First-principles data

Within r2SCAN, beryllium diffusing interstitially in Ge (germanium) (q=+2) is found to have a migration barrier (in all three dimensions) of 0.13 eV. The (100) surface of tetragonal WMo$_{2}$O$_{6}$ in P4$_{2}$/mnm, no. 136 (terminated by O over 2 O, from the bulk band edges) was studied in HSE06, where its electron affinity equals 5.08 eV. Gallium at the aluminum position paired with an aluminum vacancy defect in AlN (aluminum nitride) was studied in PBE0 (remark: Ga_Al–v_Al can rearrange into a lower defect), where its transition level above valence band (+1/0) equals 1.42 eV, its transition level above valence band (0/-1) equals 2.36 eV, its transition level above valence band (-1/-2) equals 2.79 eV and its transition level above valence band (-2/-3) equals 3.24 eV. The (110) surface of CoGeO3 in C2/c (ending in O over Co, from the bulk band edges) was studied in r2SCAN+U, where its ionization energy equals 6.70 eV.